Calculated properties

When the Si→Mn substitution at the coincident-site-lattice interface of C54 TiSi2(001) and two-layer graphene (most stable site, one solute atom per 0.59 nm², matched at 1:4 surface cells, rotated by 0.1°, graphene strained by -2.8% and -3.4%, with a the shortest axis and c the longest) is calculated with r²SCAN+rVV10 (remark: an idealized interface, with no sites tried inside the graphene), the shortest Mn-Si distance from the solute is 2.39 Å, the shortest Mn-Ti distance from the solute is 2.75 Å, the Bader charge of the Mn solute is 0.25 e, the Hirshfeld magnetic moment of the Mn solute is 3.04 μB and the Voronoi volume of the Mn solute is 16.5 Å³.